Simulation summary

GaAlN2 in R-3m, +2% biaxial strain in the (11-20) plane, other dimensions held; PET-OMat-S (machine-learned potential); total energy per atom referenced to zero strain: 12.31 meV/atom; average in-plane stress (tensile positive): 10.57 GPa
defect chalcopyrite cadmium selenogallate; DFT (LDA); harmonic mean of the directional hole effective masses: 0.247 m₀
CuAgAl2S4 in I-4; DFT (LDA); polycrystalline P-wave velocity: 5.778 km s⁻¹; isotropic aggregate V_S: 2.766 km s⁻¹; elastic Debye temperature θ_D: 348.1 K
TaHfC2 in P4/mmm; DFT (PBEsol); formation energy from the elements: -0.87 eV/atom